Calculated properties

* KAsS2 (P-3m1): HSE06+BSE median photon energy of the optical transitions 3.308 eV